Calculated properties

DFT-r2SCAN predicts that monoclinic Ca5As4P4 (C2/m) has a formation energy per atom of -1.05 eV per atom.
r2SCAN+rVV10 predicts that Fm-3m Ba2MgWO6(111) on P63/mmc ScAl3C3(0001) has a work of separation (WoS) of 2.16 J m-2, a shortest film–substrate distance of 2.12 angstrom and an interface dipole of -1.08 eV.